First-principles data

Q: What does N12 give for neutral Mn on the Cu site (6-fold site) in Cu2MnTeO6 (#146) (relative to the pure elements, supercell of 40 atoms) (remark: doubtful: it includes the strain energy of another functional's geometry)?
A: The formation energy is -5.82 eV.

Task: estimate the PET-MAD-S 1.6 (machine-learned potential) result for intermetallic V3Cu (#65).
Answer: formation energy 0.03 eV/atom

Q: What does N12 give for O-site S (3-fold site) in Gd7O12 (gadolinium oxide) (#148) (1-in-24 replacement)?
A: The net spin moment of the cell is 98 μB and the largest spin moment on one atom is 6.741 μB.

Task: estimate the PET-OMAD-S (machine-learned potential) result for intermetallic BaMg2Au (#63).
Answer: formation energy -0.43 eV/atom

Q: What does HSE give for the intermetallic TiNb2Mo (1 1 0) surface (#225) (film thickness 9.1 Å)?
A: The calculated band gap is 0.00 eV.

Task: estimate the rev-vdW-DF2 result for HfTiTeS2Se (P1).
Answer: mean distance from Te to its 3 nearest neighbours 2.829 Å

Task: estimate the r²SCAN result for a neutral Si-on-Sb antisite in Zr6SiSb2 (P31m) (27-atom cell).
Answer: mean outward shift of the defect site's first shell of neighbours -0.073 Å and largest shift of a host atom 0.081 Å

Q: What does HSE06+D3(BJ) give for a 2D slab of Ta3WSe8 (tantalum tungsten selenide) (#8) (1-layer-thick film) (remark: doubtful: it includes the strain energy of another functional's geometry)?
A: The formation energy is -0.67 eV/atom.